## hexagonal Hf<sub>6</sub>Si<sub>2</sub>P [P-62m]
SOGGA results
DOS within ~0.2 eV of E<sub>F</sub>: 0.276 states/eV per atom